Computed values

compound  space group  case  method  result  expt.
orthorhombic ordered CsAgI1.5Cl1.5  Fmm2  -  HSE06  calculated E_gap 0.47 eV  -
monoclinic C5 Hf1 Mo2 Ta2  C2/m  neutral Ta vacancy (V_Ta), 30-atom cell, from the pure elements  PBE  ΔEf 4.46 eV  -
CuAg3In4S8  Pm  -  SevenNet-0+D3(BJ) (machine-learned potential)  max. Γ phonon freq. (computed cell) 328.7 1/cm; energy of mixing ΔE_mix (reference states: AgInS2 and CuInS2, both in space group Ama2) 5.900 meV/atom  -
rhombohedral Bi1 Na1 S2 (11-20) surface  R-3m  8.0 Å film  PBEsol  EA 2.99 eV  -
Te-I (0001) surface  -  7.9 Å film  PBEsol  work function Φ 4.96 eV  Te (P3121): work function 4.8 eV (photoelectric)
Hf2NbCN2  P3m1  neutral Nb vacancy, 24-atom cell, from the pure elements  r2SCAN  ΔEf 2.45 eV  -
GaSb  -  (110) film, about 9 Å thick, with P for the outermost Sb  HSE06  ionization energy 5.22 eV  -
hexagonal Ga1 Ni1 Ti1  P-62m  -  r2SCAN  average DOS within approximately ±0.2 eV of the Fermi level 0.543 states/eV per atom  -